First-principles data

At the r²SCAN+rVV10 level, a free-standing (001) slab of monoclinic (P21/c) ZrO$_{2}$ with 6 cation layers (1 Hf_Zr in a bare 2×1 cell of 54 Å², dopants in the first subsurface cation layer) (remark: not checked against measurements) shows a solution energy (taking up monoclinic HfO2 and giving off monoclinic ZrO2) of -0.001 eV per Hf and a change in E$_{vac}$(dopant side) − E$_{vac}$(far side) due to doping of 0.02 eV.